Within r2SCAN meta-GGA, Sr2CaSbO6 in C2/m is found to have an average Sr Bader charge of 1.64 e, an average Ca Bader charge of 1.57 e, an average Sb Bader charge of 3.06 e and an average O Bader charge of -1.32 e.

FrBeCl3 in C2/m was studied in r²SCAN+rVV10, where its average Fr Bader charge equals 0.89 e, its average Be Bader charge equals 1.72 e and its average Cl Bader charge equals -0.87 e.

V6O13 in C2/m was studied in r²SCAN+U, where its average V Bader charge equals 2.27 e and its average O Bader charge equals -1.05 e.

Within r2SCAN meta-GGA, Y2PtCuAl4 in Amm2 is found to have an average Y Bader charge of 1.60 e, an average Pt Bader charge of -4.06 e, an average Cu Bader charge of -2.36 e and an average Al Bader charge of 0.80 e.

wurtzite InAs was studied in r²SCAN+rVV10, where its average In Bader charge equals 0.85 e and its average As Bader charge equals -0.85 e.

Within r2SCAN meta-GGA, Cs4K3Au3O2 in Immm is found to have an average Cs Bader charge of 0.75 e, an average K Bader charge of 0.80 e, an average Au Bader charge of -0.82 e and an average O Bader charge of -1.48 e.

Within r2SCAN meta-GGA, Sr2Co3RuGe4 in P-4m2 is found to have an average Sr Bader charge of 1.39 e, an average Co Bader charge of -0.13 e, an average Ru Bader charge of -0.57 e and an average Ge Bader charge of -0.45 e.

BaReO4F in C2/m was studied in r2SCAN meta-GGA, where its average Ba Bader charge equals 1.73 e, its average Re Bader charge equals 2.97 e, its average O Bader charge equals -0.97 e and its average F Bader charge equals -0.83 e.

KSbS2 in P2/c was studied in r²SCAN+rVV10, where its average K Bader charge equals 0.82 e, its average Sb Bader charge equals 1.19 e and its average S Bader charge equals -1.01 e.

Within r2SCAN meta-GGA, LaRh6Sn3Si in P-6m2 is found to have an average La Bader charge of 1.53 e, an average Rh Bader charge of -0.58 e, an average Sn Bader charge of 0.36 e and an average Si Bader charge of 0.90 e.

Ru5Al6 in Immm was studied in r2SCAN meta-GGA, where its average Ru Bader charge equals -2.34 e and its average Al Bader charge equals 1.95 e.

FeInTeO6 in P42nm was studied in r²SCAN+U, where its average Fe Bader charge equals 2.00 e, its average In Bader charge equals 2.05 e, its average Te Bader charge equals 3.46 e and its average O Bader charge equals -1.25 e.